Simulation summary

According to GFN1-xTB (tight binding), Ga<sub>2</sub>AlPAs<sub>2</sub> in Imm2 (+2.4% uniaxial strain along [001]) has an energy relative to the unstrained structure of 2.547 meV/atom and a σ (uniaxial, tension positive) of 1.512 GPa.
At the PBE+D3(BJ) level, FeTaP<sub>2</sub>I<sub>2</sub> in P-6m2 (-0.8% biaxial strain in the (0001) plane) (remark: doubtful) shows an energy relative to the unstrained structure of 1.401 meV/atom.
According to PET-OMat-S (machine-learned potential), CaHfCo₅Ni₅ in Cmm2 (-3.6% [010] uniaxial strain, lateral dimensions fixed) has an energy relative to the unstrained structure of 12.96 meV/atom and a σ (uniaxial, tension positive) of -9.199 GPa.
According to rev-vdW-DF2, WMoSe2Te2 in P3m1 (+1.6% uniaxial strain along [1-100], other dimensions held) has an energy relative to the unstrained structure of 2.598 meV/atom and a σ (uniaxial, tension positive) of 2.337 GPa.
At the DFT-PBE level, RuNiGe<sub>2</sub> in P2<sub>1</sub> (-1.5% biaxial strain in the (010) plane) shows an energy relative to the unstrained structure of 4.338 meV/atom and a direction-averaged in-plane stress σ<sub>ip</sub> (positive for tension) of -3.350 GPa.
At the DFT-PBEsol level, Li<sub>3</sub>N in P6/mmm (-0.5% uniaxial strain along [0001]) shows an energy relative to the unstrained structure of 0.204 meV/atom and a σ (uniaxial, tension positive) of -0.753 GPa.
According to EAM (force field), CoNiCu in I4mm (-1% uniaxial strain along [110]) has an energy relative to the unstrained structure of 0.379 meV/atom and a σ (uniaxial, tension positive) of -1.064 GPa.
According to MACE-MPA-0 (machine-learned potential), LuVHg in Fmm2 (-2% biaxial strain in the (010) plane) has an energy relative to the unstrained structure of 7.445 meV/atom and a direction-averaged in-plane stress σ<sub>ip</sub> (positive for tension) of -3.026 GPa.
According to PET-OMAD-S (machine-learned potential), Li<sub>4</sub>SrSe<sub>2</sub>I<sub>2</sub> in P4/mmm (-1% uniaxial strain along [110]) has an energy relative to the unstrained structure of 0.402 meV/atom and a σ (uniaxial, tension positive) of -0.449 GPa.
According to DFT (LDA), t-Te (+2% uniaxial strain along [11-20], other dimensions held) has an energy relative to the unstrained structure of 1.622 meV/atom and a σ (uniaxial, tension positive) of 1.107 GPa.
According to PET-OMat-S (machine-learned potential), Ga<sub>2</sub>Al<sub>3</sub>PSb<sub>4</sub> in R3m (+2% biaxial strain in the (0001) plane, other dimensions held) has an energy relative to the unstrained structure of 8.321 meV/atom and a direction-averaged in-plane stress σ<sub>ip</sub> (positive for tension) of 2.281 GPa.
According to CHGNet 0.3.0+D3(BJ) (machine-learned potential), ordered Hf<sub>0.25</sub>Zr<sub>0.75</sub>O<sub>2</sub> in Amm2 (+2.25% uniaxial strain along [010]) has an energy relative to the unstrained structure of 2.948 meV/atom and a σ (uniaxial, tension positive) of 3.917 GPa.
At the PET-OMAD-S (machine-learned potential) level, B<sub>2</sub>NP in R3m (-0.75% biaxial strain in the (0001) plane) shows an energy relative to the unstrained structure of 1.462 meV/atom and a direction-averaged in-plane stress σ<sub>ip</sub> (positive for tension) of -3.598 GPa.
According to DFT-PBE, BaTiO<sub>2</sub>S in Pmm2 (-2.4% biaxial strain in the (010) plane) has an energy relative to the unstrained structure of 12.01 meV/atom and a direction-averaged in-plane stress σ<sub>ip</sub> (positive for tension) of -4.579 GPa.
At the DFT-PBEsol level, K<sub>2</sub>PtC<sub>2</sub> in P-3m1 (+1% biaxial strain in the (0001) plane) shows an energy relative to the unstrained structure of 0.694 meV/atom and a direction-averaged in-plane stress σ<sub>ip</sub> (positive for tension) of 0.552 GPa.
According to DFT-PBE, orthorhombic BaTiO<sub>3</sub> (+2% uniaxial strain along [010]) has an energy relative to the unstrained structure of 2.244 meV/atom and a σ (uniaxial, tension positive) of 2.833 GPa.